Task: estimate the RPBE on rescaled r2SCAN geometries result for (10-10) cleavage through a layer of substitutional Cu on Ta sites in hexagonal N1 Ta1 (P-6m2) (WC structure type, 2.95 Cu/nm² = 1 per 4 primitive 2D cells, no net cell charge, interplanar spacing at the cut 1.70 Å, terminations N and Ta on the two faces) (remark: not checked against measurements; may be of another magnetic state; the clean faces are a reconstruction, which may need heat to form).
Answer: change in relaxed cleavage energy per copper atom (energy of segregation from the crystal to the cleaved surface, negative means embrittlement) -0.35 eV, change in relaxed work of separation ΔW_sep/W_sep,0 relative to the pure crystal -5.6 % and relaxed W_sep (total for the two surfaces) 2.75 J m⁻²